[HSE06] alpha-quartz SiO2, C_Si–O_i, charge -1, spin 1/2, about C1 symmetry, nucleus: O with 1 Si at 1.64 Å, part of the defect and with the most spin (remark: this charge is never the stable one): net p spin on the atom (in its PAW sphere) = 0.679 electrons